Computed values

Task: estimate the GGA-PBEsol result for Hg<sub>6</sub>S<sub>3</sub>Se<sub>2</sub>Te (Cm, #8).
Answer: mean Hg-site bond distance (CN = 4) 2.635 Å

Q: What does GGA-PBEsol give for HgMnTe2 (Cm)?
A: The mean Hg-site bond distance (CN = 4) is 2.804 Å.

Q: What does GGA-PBE give for ordered Mg<sub>0.5</sub>Hg<sub>0.5</sub>O (Cm, #8)?
A: The mean Hg-site bond distance (CN = 4) is 2.279 Å.

Q: What does GGA-PBE give for HgZn3SeSTe2 (Cm)?
A: The mean Hg-site bond distance (CN = 4) is 2.738 Å.

Task: estimate the GGA-PBEsol result for ordered HgS<sub>0.25</sub>Se<sub>0.75</sub> (Cm, #8).
Answer: mean Hg-site bond distance (CN = 4) 2.635 Å

Task: estimate the r²SCAN result for Hg<sub>6</sub>SSe<sub>5</sub> (Cm, #8).
Answer: mean Hg-site bond distance (CN = 4) 2.664 Å

Q: What does GGA-PBE give for Mg<sub>2</sub>Hg<sub>2</sub>Se<sub>3</sub>Te (Cm, #8)?
A: The mean Hg-site bond distance (CN = 4) is 2.752 Å.